Sr2AsCl (space group No. 166) | DFT-LDA | compression modulus: 37 GPa